Q: What does HSE06 give for a (010)-oriented monoclinic Ta2VO6 surface (C2/m) (3.7-Å-thick slab)?
A: The mean distance to the nearest neighbour is 1.861 Å, the distance between the film's outermost nuclei is 2.222 Å and the shortest distance between two atoms is 1.801 Å.

Task: estimate the rVV10 result for the point defect Al_V (4-fold site) in beta-V2O5 (site fraction 1/8).
Answer: calculated gap between filled and empty levels 0.000 eV

Task: estimate the r²SCAN result for the point defect Rb_Ba in orthorhombic BaEu2NiO5 (Immm) (site fraction 1/4).
Answer: density of states within about 0.4 eV of the Fermi level 0.511 states/eV per atom, spin polarisation near the Fermi level 98.54 %, net spin moment of the cell 55 μB and largest spin moment on one atom 6.022 μB

Task: estimate the HSE06 result for the neutral point defect V_C (next to 1 Cr, 3 Hf and 2 Ti) in monoclinic Hf4TiCrC4 (C2/m) (30-site supercell, all Δμ = 0 relative to the elemental phases) (remark: doubtful: it includes the strain energy of another functional's geometry).
Answer: formation energy 2.16 eV

Task: estimate the GGA-PBEsol result for a (110)-oriented tetragonal NdIrP surface (I4_1md) (4.3-Å-thick slab).
Answer: calculated band gap 0.00 eV

Task: estimate the HSE06 result for the neutral point defect V_Al in cubic MnFeAl2 (Fm-3m) (32-site supercell, all Δμ = 0 relative to the elemental phases) (remark: doubtful: it includes the strain energy of another functional's geometry).
Answer: formation energy -0.08 eV

Q: What does PBEsol+DMFT give for a (11-20)-oriented rhombohedral CoAg2Cu surface (R3m) (4.1-Å-thick slab)?
A: The largest lasting moment of a d shell in the paramagnet is 1.785 μB, the largest instantaneous moment of a d shell is 1.918 μB and the mass enhancement of the quasiparticles is 5.537.

Task: estimate the r2SCAN+D3(BJ) result for rhombohedral CaC6.
Answer: density of states within about 0.2 eV of the Fermi level 0.189 states/eV per atom

Q: What does r²SCAN give for a (010)-oriented monoclinic Sc5MoN6 surface (C2/m) (4.7-Å-thick slab)?
A: The density of states within about 0.2 eV of the Fermi level is 0.500 states/eV per atom.

Q: What does r²SCAN give for the point defect B_C in tetragonal Ti6C2O (P4_2/mnm) (12.5% B substitution)?
A: The density of states within about 0.4 eV of the Fermi level is 0.544 states/eV per atom.

Task: estimate the r2SCAN+rVV10 result for the point defect I_Cl (site 2 of 3) in triclinic TiN3Cl3 (P-1) (site fraction 1/12).
Answer: substitution energy 1.08 eV

Task: estimate the PET-OMat-S (machine-learned potential) result for Ge4C (C2/m).
Answer: lowest optical phonon at the zone centre (negative if imaginary) 64.28 cm⁻¹

Q: What does GGA-PBEsol give for orthorhombic CaZnSn (Cmc2_1)?
A: The calculated band gap is 0.00 eV.

Task: estimate the TM result for Ti2PdNi2 (P4/mbm).
Answer: density of states within about 0.2 eV of the Fermi level 0.573 states/eV per atom

Task: estimate the r²SCAN result for LaAu4 (I4/mmm).
Answer: volume 21.7 Å³ per atom

Task: estimate the HSE06 result for Br substituting for I in a sheet of NbO2I (12.5% Br) (remark: doubtful).
Answer: electron affinity 4.48 eV